Simulation summary

We ran r²SCAN+rVV10//rev-vdW-DF2 on the reaction SiFI2* → SiFI* + I* on Si-terminated Mo3Si(110) (remark: not checked against measurements) and found that its reaction energy (each species adsorbed separately) is 0.11 eV.
When the elementary step Ta(CH₃)₃Cl₂(ad) → Ta(CH₃)₂Cl₂(ad) + CH₃(ad) on ε-TaN(101̄1) terminated by N atoms is calculated with rev-vdW-DF2 (remark: this method puts whole depositions too far uphill), the reaction energy (each species adsorbed separately) is -1.11 eV.
We ran RPBE//rev-vdW-DF2 on Al(CH₃)₃Cl* + WCl₅* → Al(CH₃)₂Cl* + W(CH₃)Cl₅* on W(110) (remark: this method puts whole depositions too far uphill; a bond is so stretched that an adsorbate may be little more than its pieces) and found that its reaction energy (each species adsorbed separately) is 2.64 eV.
We ran rev-vdW-DF2 on the reaction cyclo[CH(SiCl)CHCHCHCH]* → cyclo[CH(Si)CHCHCHCH]* + Cl* on Ni/Si-terminated NiSi(111) (remark: not checked against measurements) and found that its reaction energy (each species adsorbed separately) is -0.59 eV.
We ran HSE06-D3(BJ)//r²SCAN+rVV10 on the reaction [C4H10O3P]H* + HfI4 → [C4H10O3P]HfI3* + HI at a full inhibitor layer of butylphosphonic acid (bound by BuPO3H2 + OH* → PC4H10O3* + H2O; 3.3 per nm²) on amorphous HfO₂ with 6.7 OH/nm² (slab cell with a surface area of 1.19 nm²) (remark: not checked against measurements; one patch of a glass that a learned potential made) and found that its reaction energy (from the separated reactants to the adsorbed products) is -1.22 eV and its reaction energy (from the separated reactants to the separated products) is -0.63 eV.
We ran r²SCAN+rVV10 on the reaction Si-O + H2O → Si-OH + H-O of one molecule with one Si-O bond in Si₄₂C₁₀O₆₄ model of amorphous silicon oxycarbide containing 9 at.% carbon and no hydrogen (single typical site: bond length 1.61 Å, Si under attack with 4 O neighbors, departing O with 2 Si neighbors and a bond angle of 129°) (remark: this method missed its lab check on reaction energies; the glass is a bond-switching model; the attacked bond doesn't fully break) and found that its reaction energy (from the free gas and the empty glass, negative if favourable) is 0.32 eV.
When breakdown of CHCHCC already adsorbed on Al/Ir-terminated IrAl(110) into C₂H₂* and C2* is calculated with RPBE//rev-vdW-DF2 (remark: not checked against measurements), the reaction energy (each species adsorbed separately) is -0.06 eV.
When the reaction MoO2Cl* + H2 → (MoO2Cl·H2)* (with its H-H bond parted) on amorphous WO3 with 4.1 OH per nm² (a model of tungsten's native oxide), carrying the product of O-H* + MoO2Cl2 → O-MoO2Cl* + HCl (slab cell with a surface area of 1.46 nm²) is calculated with r²SCAN+rVV10 (remark: not checked against measurements; one patch of a glass that a learned potential made; the path was followed in a higher electronic state; the precursor's own reaction is doubtful), the reaction energy (from the separated reactants to the adsorbed products) is -0.26 eV.
When the reaction Si-O + NH3 → Si-NH2 + H-O of one molecule with one Si-O bond in organosilica glass (SiCOH) with Si:CH3 = 3:1 (model composition Si₃₀C₁₀O₅₅H₃₀) (one 1.63 Å bond chosen for a low-energy final state, first coordination shell 3 O + 1 C around the attacked Si and 2 Si around the leaving O, whose bond angle is 151°) is calculated with rev-vdW-DF2 on r²SCAN+rVV10 geometries (remark: the same calculation in r2SCAN+rVV10 missed its lab check on reaction energies; the glass is a bond-switching model), the reaction energy (from the free gas and the empty glass, negative if favourable) is -0.20 eV.
We ran ωB97M-V//r²SCAN+rVV10 on the reaction N-H* + Mo(NtBu)2(NMe2)2 → N-Mo(NtBu)2(NMe2)* + HNMe2 (Mo(NtBu)2(NMe2)2 = bis(tert-butylimido)bis(dimethylamido)molybdenum) at a full inhibitor layer of acetic acid (bound by AcOH + NH2* → C2H3O2* + NH3; 4.3 per nm²), less one molecule per cell, on amorphous Si₃N₄ with surface densities of 4.3 NH₂ and 4.3 NH per nm² (slab cell with a surface area of 1.16 nm²) (remark: not checked against measurements; its edge-sharing tetrahedra may be unusually reactive; one patch of a glass that a learned potential made; the slab has a lower form) and found that its reaction energy (from the separated reactants to the adsorbed products) is 0.05 eV.
When the reaction Ti(CH3NCH2)(N(CH3)2)* → Ti(N(CH3)2)* + CH3NCH2* on Al-terminated Al3Ti(110) is calculated with optB88-vdW//rev-vdW-DF2 (remark: this method puts whole depositions too far uphill; the program warned about an electronic state), the reaction energy (each species adsorbed separately) is 1.22 eV.
When the reaction O-H* + HfCl4 → O-HfCl3* + HCl on amorphous Ta₂O₅ with 4.7 OH/nm² (slab cell with a surface area of 1.27 nm²) is calculated with HSE06-D3(BJ)//r²SCAN+rVV10 (remark: not checked against measurements; one patch of a glass that a learned potential made; other bonds change too; the slab has a lower form), the reaction energy (from the separated reactants to the separated products) is -1.60 eV and the desorption energy of the gaseous product is 0.43 eV.